Simulation summary

According to DFT-PBE, YSc$_2$Ni intermetallic (Pnma, #62) has a calculated energy gap of 0.00 eV.